compound; theory; Ti-H distance (new bond in the first product) [Å]; Ti-H Mayer bond order (new bond in the first product); Hirshfeld charge on the Ti in the first product [e]; B-O distance (new bond in the second product) [Å]; B-O Mayer bond order (new bond in the second product); Hirshfeld charge on the B in the second product [e]
vapor-phase exchange reaction [Ti(CH3CH(CH3)O)4] + BH3 → [TiH(CH3CH(CH3)O)3] + BH2OCH(CH3)2; ωB97X-D3(BJ); 1.70; 0.95; 0.54; 1.34; 1.39; 0.18